- SmScO3 in Pnma: DD-r2SCANH (remark: 4f levels left out) bandgap difference (lowest direct − fundamental, DD-r2SCANH) 0.00 eV
- zinc-blende BP: DD-r2SCANH bandgap difference (lowest direct − fundamental, DD-r2SCANH) 2.28 eV
- Ag2TiS3 in P31m, no. 157: DD-r2SCANH with spin-orbit coupling bandgap difference (lowest direct − fundamental, DD-r2SCANH) 0.11 eV
- OsSi2 in Cmce: DD-r2SCANH with spin-orbit coupling bandgap difference (lowest direct − fundamental, DD-r2SCANH) 0.14 eV